Fe(100) substrate with a pseudomorphic V coating | PBEsol (remark: the same calculation in r2SCAN+rVV10 missed its lab check on wetting) | ΔEf (ML 1) per atom vs. unstrained bulk metal, negative for wetting: -0.15 eV | layer-resolved formation energy per atom, ML 2, relative to unstrained bulk metal: -0.06 eV | layer-resolved formation energy per atom, ML 3, relative to unstrained bulk metal: -0.03 eV | change in surface free energy from the first ML at 0 K, with the metal chemical potential set to the bulk metal: -0.30 J m-2 | energy change per atom on swapping the first monolayer with the substrate's outermost layer: -0.21 eV